DFT results

crystal  case  method  remark  initial-state chemical shift of the O 1s binding energy from its mean in the defect-free film [eV]  ΔE<sub>B</sub>(O 1s, initial state) with respect to the same site in the defect-free cell [eV]
a-Ga<sub>2</sub>O<sub>3</sub>  O atom (bonded to 3 Ga; to 4 Ga without the defect; 2.19 Å from the defect) at an O vacancy (charge +2; the missing O was bonded to 3 Ga; nearest metals Ga at 2.1 Å, Ga at 2.4 Å, Ga at 3.0 Å, Ga at 3.2 Å and Ga at 3.5 Å)  r²SCAN  not checked against measurements; a learned potential made the glass; the structure isn't a minimum in HSE06; includes a lasting rearrangement of the glass; without the cell's charged background, about 0.2 eV higher per unit of positive charge; with the core hole its sign may differ  0.17  0.19
a-InGaZnO<sub>4</sub>  O atom (bonded to 3 In and 1 Ga; 3.19 Å from the defect) at interstitial H (charge +1; as a hydroxyl; nearest metals Zn at 2.3 Å, Zn at 2.3 Å, Zn at 2.5 Å, In at 2.6 Å and Ga at 2.9 Å)  r²SCAN  not checked against measurements; a learned potential made the glass; without the cell's charged background, about 0.2 eV higher per unit of positive charge; with the core hole its sign may differ  0.32  0.07